DFT results

r2SCAN on r2SCAN+rVV10 geometries run on non-crystalline GeS2, reaction S-S + NH3 → S-NH2 + H-S of one molecule with one S-S bond, one bond chosen as typical (2.06 Å), attacked S coordinated by 1 S and 1 Ge, leaving S by 1 S and 1 Ge, angle to the bond 94° (remark: not checked against measurements; a learned potential made the glass; other bonds change too; includes a lasting rearrangement of the glass) finished: E(pre-reaction complex) − E(empty glass) − E(free molecule) = -0.09 eV
RPBE//rev-vdW-DF2 run on reaction MoO2I2* + Si* → MoO2I* + SiI* on the Mo(111) surface (remark: a bond is so stretched that an adsorbate may be little more than its pieces; no saddle, and the path may rise further; a reactant or product has no intact minimum) finished: energy barrier of the proposed pathway from the isolated adsorbed reactants = 1.06 eV